DFT-PBE predicts that the (110) surface plane of InScN2 [P4/mmm] (thickness t = 4.6 Å) (remark: doubtful: the gap is so narrow that the bands may be crossed or inverted) has a calculated band gap of 0.1 eV.